* O vacancy near the interface of an amorphous HfO₂ layer on a WS₂ monolayer, a-HfO₂ side, 1.6 Å from interface 2, site with 3 Hf nearest neighbors: TASK (remark: one site in one model; shallow levels aren't counted; the defect moves or rebonds away from this site; a lower structure may be missing) stable charge across the gap of monolayer WS2 2 e